First-principles data

We ran r2SCAN+rVV10 on the reaction Ta-O + CH3OH → Ta-OCH3 + H-O of one molecule with one Ta-O bond in glassy Ta$_2$O$_5$ (at one 1.9 Å bond picked for a low transition state, with the attacked Ta bonded to 6 O, and the leaving O to 2 Ta at an angle of 130° to the bond, in the product) (remark: a learned potential made the glass; other bonds change too; the attacked bond doesn't fully break) and found that its Bader charge of the attacked Ta is 2.98 e, its Bader charge of the leaving O is -1.26 e, its Bader charge of the molecule's O is -1.21 e and its Bader charge of the transferred H is 0.67 e.